Computed values

Task: estimate the hybrid DFT (HSE06) result for a N atom occupying an O lattice site next to a F atom occupying an O lattice site in monoclinic hafnia in P2_1/c (charge +1, spin 1/2, on the O site with 3 Hf at a mean 2.08 Å and the O site with 3 Hf at a mean 2.08 Å, about C1 symmetry, nucleus: O with 3 Hf at 2.06 to 2.16 Å, 2.75 Å from the atom with the most spin) (remark: this charge is never the stable one).
Answer: isotropic part of the ¹⁷O hyperfine tensor -3.81 MHz, ¹⁷O dipolar hyperfine coupling T (A∥ = a_iso + 2T) -3.47 MHz, nuclear quadrupole coupling constant of ¹⁷O 1.04 MHz, EFG asymmetry (Vxx − Vyy)/Vzz 0.51, atomic spin population (Voronoi partitioning) 0.019 electrons and Ns↑ − Ns↓ in the atom's PAW sphere 0.001 electrons

Q: What does PBEsol on HSE06 geometries give for an Au interstitial defect in low quartz (silica) (charge +2, spin 1/2, about C2 symmetry, nucleus: O with 2 Si at 1.64 to 1.66 Å, 2.47 Å from the atom with the most spin, mean of 2 alike)?
A: The isotropic part of the ¹⁷O hyperfine tensor is -25.2 MHz, the ¹⁷O dipolar hyperfine coupling T (A∥ = a_iso + 2T) is -14.5 MHz and the atomic spin population (Voronoi partitioning) is 0.088 electrons.

Q: What does PBEsol on HSE06 geometries give for a H interstitial defect next to a F atom occupying an O lattice site in α-aluminum oxide in R-3c (charge +1, spin 1/2, about C1 symmetry, nucleus: O with 4 Al at 1.86 to 2.00 Å and 1 H at 2.00 Å, 2.0 Å from the atom with the most spin) (remark: this charge is never the stable one)?
A: The isotropic part of the ¹⁷O hyperfine tensor is -45.0 MHz, the ¹⁷O dipolar hyperfine coupling T (A∥ = a_iso + 2T) is -12.4 MHz, the nuclear quadrupole coupling constant of ¹⁷O is 2.03 MHz and the atomic spin population (Voronoi partitioning) is 0.072 electrons.

Q: What does DD-PBE0 on HSE06 geometries give for the O self-interstitial next to a Mg atom occupying a Zn lattice site in monoclinic IGZO in P2/m (Ga and Zn ordered in rows, charge +1, spin 1/2, about Cs symmetry, nucleus: O with 1 O at 1.33 Å, 1 Mg at 2.12 Å and 1 In at 2.23 Å, part of the defect and with the most spin, mean of 2 alike)?
A: The isotropic part of the ¹⁷O hyperfine tensor is -40.0 MHz, the ¹⁷O dipolar hyperfine coupling T (A∥ = a_iso + 2T) is -83.6 MHz and the atomic spin population (Voronoi partitioning) is 0.463 electrons.

Task: estimate the DD-PBE0 on HSE06 geometries result for a C atom occupying an O lattice site in monoclinic HZO in Pc (polar orthorhombic phase, Hf and Zr in alternate (001) planes, charge -1, spin 1/2, on the O site with 2 Hf and 2 Zr at a mean 2.19 Å, about C1 symmetry, nucleus: O with 2 Zr at 2.13 to 2.25 Å and 2 Hf at 2.15 to 2.27 Å, 2.53 Å from the atom with the most spin) (remark: this charge is never the stable one).
Answer: isotropic part of the ¹⁷O hyperfine tensor -32.3 MHz, ¹⁷O dipolar hyperfine coupling T (A∥ = a_iso + 2T) -10.4 MHz, nuclear quadrupole coupling constant of ¹⁷O -1.19 MHz and atomic spin population (Voronoi partitioning) 0.067 electrons

Q: What does PBEsol on HSE06 geometries give for a N interstitial defect in bixbyite indium(III) oxide (charge 0, spin 1/2, about C1 symmetry, nucleus: O with 4 In at 2.13 to 2.24 Å, 2.88 Å from the atom with the most spin)?
A: The isotropic part of the ¹⁷O hyperfine tensor is -5.22 MHz, the ¹⁷O dipolar hyperfine coupling T (A∥ = a_iso + 2T) is -3.65 MHz, the nuclear quadrupole coupling constant of ¹⁷O is 1.53 MHz and the atomic spin population (Voronoi partitioning) is 0.021 electrons.

Task: estimate the DD-PBE0 on HSE06 geometries result for N on O's site next to N on O's site in beta-Ga2O3 in C2/m (charge -1, spin 1/2, on the O site with 3 Ga at a mean 1.87 Å and the O site with 3 Ga at a mean 1.87 Å, about C2h symmetry, nucleus: O with 3 Ga at 1.86 to 1.94 Å, 3.07 Å from the atom with the most spin, mean of 4 alike) (remark: this charge is never the stable one).
Answer: isotropic part of the ¹⁷O hyperfine tensor -1.37 MHz, ¹⁷O dipolar hyperfine coupling T (A∥ = a_iso + 2T) -1.10 MHz, nuclear quadrupole coupling constant of ¹⁷O 5.24 MHz and atomic spin population (Voronoi partitioning) 0.005 electrons

Task: estimate the r2SCAN on HSE06 geometries result for Cu on Zn's site next to a vacancy of Zn in wurtzite ZnO in P63mc (charge -2, spin 1/2, about Cs symmetry, nucleus: O with 1 Cu at 1.82 Å and 2 Zn at 1.88 Å, 1.82 Å from the atom with the most spin) (remark: in a test radical the isotropic part was over 25% off the all-electron value).
Answer: isotropic part of the ¹⁷O hyperfine tensor -30.4 MHz and ¹⁷O dipolar hyperfine coupling T (A∥ = a_iso + 2T) -25.7 MHz

Task: estimate the r2SCAN on HSE06 geometries result for a N atom occupying an O lattice site in rutile germania in P4_2/mnm (charge 0, spin 1/2, about C2v symmetry, nucleus: O with 3 Ge at 1.88 to 1.92 Å, 2.69 Å from the atom with the most spin, mean of 4 alike) (remark: in a test radical the isotropic part was over 25% off the all-electron value).
Answer: isotropic part of the ¹⁷O hyperfine tensor -7.06 MHz and ¹⁷O dipolar hyperfine coupling T (A∥ = a_iso + 2T) -3.89 MHz